First-principles data

native cobalt oxide, modelled as wurtzite CoO(0001) with 5.7 bridging OH/nm², bis(ethylcyclopentadienyl)ruthenium adsorbed on a full inhibitor layer of 3-hexyne (bound by hexyne + H* → C6H11*; 2.8 per nm²), less one molecule per cell,, in-plane cell area 1.40 nm² | HSE06-D3(BJ)//r²SCAN+rVV10 (remark: not checked against measurements) | adsorption energy of the intact molecule, negative when bound -0.92 eV
adsorbate-free amorphous HfO₂, MoO2Cl2 adsorbed on a full inhibitor layer of aniline (bound by aniline → C6H6N* + H*; 1.7 per nm²), less one molecule per cell,, in-plane cell area 1.19 nm² | HSE06-D3(BJ)//r²SCAN+rVV10 (remark: not checked against measurements; one patch of a glass that a learned potential made; the reference layer relaxed to a lower form) | adsorption energy of the intact molecule, negative when bound -2.62 eV
hydroxylated hexagonal La₂O₃(0001) slab with a surface OH concentration of 10.0 nm⁻², MoF6 adsorbed, in-plane cell area 1.20 nm² | ωB97M-V//r²SCAN+rVV10 (remark: not checked against measurements; includes a surface proton's move; the slab has a lower form; the surface has many forms, and lower ones may exist) | adsorption energy of the intact molecule, negative when bound -3.54 eV
a-SiO₂ (4.1 OH/nm²), dicarbonyl(cyclopentadienyl)(ethyl)ruthenium adsorbed on a full inhibitor layer of acetic acid (bound by AcOH + OH* → C2H3O2* + H2O; 3.4 per nm²), in-plane cell area 1.45 nm² | optB88-vdW//r²SCAN+rVV10 (remark: not checked against measurements; one patch of a glass that a learned potential made; the slab has a lower form) | adsorption energy of the intact molecule, negative when bound -0.95 eV
Ru (0001), bare, triisobutylaluminium adsorbed on a full inhibitor layer of (dimethylamino)trimethylsilane (bound by SiMe3(NMe2) → SiC5H14N* + ½ H2; 1.9 per nm²), in-plane cell area 1.57 nm² | optB88-vdW//r²SCAN+rVV10 (remark: not checked against measurements; the inhibitors move aside, over an unknown barrier) | adsorption energy of the intact molecule, negative when bound -1.30 eV
Cu (111), bare, Co(CO)3(NO) adsorbed on a full inhibitor layer of butanethiol (bound by BuSH → C4H9S* + ½ H2; 6.1 per nm²), in-plane cell area 1.48 nm² | rev-vdW-DF2//r²SCAN+rVV10 (remark: not checked against measurements) | adsorption energy of the intact molecule, negative when bound -0.29 eV
hydroxylated wurtzite ZnO(0001), with 5.6 bridging OH per nm², tricarbonyl(trimethylenemethane)ruthenium adsorbed, 1.08 nm² cell | optB88-vdW//r²SCAN+rVV10 (remark: not checked against measurements; a lower, reacted state exists; includes a rearrangement of the surface; the polar slab has an unscreened field) | adsorption energy of the intact molecule, negative when bound -0.68 eV
bare cubic-phase TaN(100) with a distortion, (dimethylamino)trimethylsilane adsorbed, in-plane cell area 1.54 nm² | rev-vdW-DF2//r²SCAN+rVV10 (remark: not checked against measurements; a structure isn't fully relaxed; its electronic state is in doubt; the ideal slab's distortion is peculiar to this cell) | adsorption energy of the intact molecule, negative when bound -1.11 eV